* rhombohedral LiNbO3 (R3c), Ir_Nb defect: r2SCAN with HSE06 band edges (remark: spin-orbit coupling matters here, and is left out; less sure for a partly filled d or f shell; the host's gap is unsure) transition level ε(+/0) measured from the VBM 2.47 eV, transition level ε(+/0) measured down from the CBM 2.56 eV, transition level ε(0/-) measured from the VBM 2.77 eV, transition level ε(0/-) measured down from the CBM 2.26 eV, transition level ε(-/2-) measured from the VBM 3.05 eV, transition level ε(-/2-) measured down from the CBM 1.98 eV
* zinc-blende InP, In_i defect, total spin moment of 1 μB in the +2 charge state and 0 μB in the +1 charge state: r²SCAN (remark: this method missed its lab check) transition level ε(2+/+) measured from the VBM 0.61 eV, transition level ε(2+/+) measured down from the CBM 0.42 eV
* zinc-blende AlAs (F-43m), Si_Al-Si_Al complex, lowest-energy configuration for each charge state: r²SCAN (remark: the pair may not be bound; not checked against measurements) transition level ε(2+/0) measured from the VBM 1.47 eV, shift per unit pressure of the (+2/0) defect level measured from the valence band edge, E_T − E_V 6 meV/GPa, rate of change with pressure of E_C − E_T for the (+2/0) level -25 meV/GPa
* Si2N2O (Cmc21), vanadium on the Si site, total spin moment of 1 μB in the 0 charge state and 2 μB in the -1 charge state: r²SCAN (remark: this method missed its lab check) transition level ε(0/-) measured from the VBM 2.93 eV, transition level ε(0/-) measured down from the CBM 2.69 eV